DFT results

DFT-r2SCAN gives Zr2SeS (Ama2) (remark: doubtful: it includes the strain energy of another functional's geometry) an energy relative to the Imma order of -7.804 meV/atom. r2SCAN+SOC predicts that Pb2SeTe (P4/mmm) (remark: doubtful: it includes the strain energy of another functional's geometry) has an energy relative to the Imma order of 13.55 meV/atom.